| formula | space group | system | theory | remark | surface energy σ [J/m²] |
|---|---|---|---|---|---|
| Zr8Cu | I4/mmm | (100) surface, 18.9-Å-thick slab | r2SCAN | - | 1.80 |
| Li2RaSiS4 | I-42m | (100) surface, 6.6-Å-thick slab | N12 | doubtful: it includes the strain energy of another functional's geometry | 0.36 |
| Zr4In2N | I4_1/amd | (101) surface, 8.7-Å-thick slab | HSE06 | doubtful: it includes the strain energy of another functional's geometry | 1.79 |
| FeCo6Ga5 | Cmmm | (010) surface, 12.1-Å-thick slab | r2SCAN | doubtful: it includes the strain energy of another functional's geometry | 1.53 |
| AgCu7 | P4/mmm | (110) surface, 3.7-Å-thick slab | EAM (force field) | - | 1.28 |
| Ta3WMo2 | P4/mmm | (110) surface, 9.0-Å-thick slab | HISS | doubtful: it includes the strain energy of another functional's geometry | 3.19 |
| ordered AlP0.2As0.2Sb0.6 | R3m | (11-20) surface, 4.2-Å-thick slab | LDA | doubtful: it includes the strain energy of another functional's geometry | 0.64 |
| ordered GaP0.5As0.5 | Pca2_1 | (110) surface, 9.6-Å-thick slab | HSE06 | - | 0.73 |